First-principles data

| crystal | symmetry | system | method | computed bandgap energy [eV] | experiment |
|---|---|---|---|---|---|
| SiSn | Pnnm | - | DFT-LDA | 0.30 | - |
| F3P | Ama2, No. 40 | - | M06-HF | 13.15 | - |
| O2V | Fmm2, No. 42 | in the TaO2 lattice | PBEsol+DMFT | 0.00 | unstrained O2V (phase not stated): band gap 0.61 eV (semiconducting phase, from analysis of transport data, electrical measurements) |
| Au2GeMgS4 | Pmn2_1, No. 31 | - | HSE | 2.26 | - |
| SbSc | P6_3/mmc, No. 194 | - | HSE | 0.00 | - |
| Ag2CdCs2MgS4 | C222, No. 21 | - | AM05 | 2.32 | - |
| BiGeScSe2Y3 | Pm, No. 6 | - | GGA-PBEsol | 0.00 | - |
| O2Sc | C2/m, No. 12 | (001)-plane biaxial strain: +2.4% | HSE | 5.19 | - |
| BGaN2 | P3m1, No. 156 | +2% biaxial strain in (0001), no Poisson relaxation | WC | 3.25 | - |
| AlGa6P6Sb | R3m, No. 160 | - | HSE | 0.64 | - |
| CdGeN2 | I-42d, No. 122 | - | mBJ | 2.04 | - |
| Al4Ni2PtW | R3m, No. 160 | +0.75% axial strain in the [11-20] direction | GGA-PBEsol | 0.00 | - |